Calculated properties

When (ethylcyclopentadienyl)(pyrrolyl)ruthenium adsorbed on O-covered TiN(111) (1 ML O in the sites the next N layer would occupy), 1/3 of the O carrying H (0.93 nm² cell) is calculated with r2SCAN+rVV10, the change in the cell's dipole moment on adsorption (positive if its positive end points outward) is 0.49 e Å, the change in work function on adsorption is -0.95 eV, the zero-point correction to the adsorption energy is 0.01 eV and the harmonic entropy of adsorption (250 °C, 1 bar) is -205 J/(mol K).
We ran r2SCAN+rVV10 on tetrakis(dimethylamido)zirconium adsorbed on clean (110) surface of tungsten (1.13 nm² cell) and found that its change in the cell's dipole moment on adsorption (positive if its positive end points outward) is 1.15 e Å, its change in work function on adsorption is -1.85 eV, its zero-point correction to the adsorption energy is 0.05 eV and its harmonic entropy of adsorption (250 °C, 1 bar) is -311 J/(mol K).
When H2O adsorbed on a full inhibitor layer of acetic acid (bound by AcOH → C2H3O2* + ½ H2; 6.7 per nm²) on bare Cu(111) (1.48 nm² cell) is calculated with r2SCAN+rVV10 (remark: includes a rearrangement of the surface), the change in the cell's dipole moment on adsorption (positive if its positive end points outward) is 0.07 e Å, the change in work function on adsorption is -0.08 eV, the zero-point correction to the adsorption energy is 0.13 eV and the harmonic entropy of adsorption (250 °C, 1 bar) is -162 J/(mol K).
We ran r2SCAN+rVV10 on isopropoxodimethylaluminium adsorbed on amorphous HfO2 with 6.7 OH per nm² (1.19 nm² cell) (remark: includes a rearrangement of the surface; one patch of a glass that a learned potential made) and found that its change in the cell's dipole moment on adsorption (positive if its positive end points outward) is -0.01 e Å, its zero-point correction to the adsorption energy is 0.09 eV and its harmonic entropy of adsorption (250 °C, 1 bar) is -244 J/(mol K).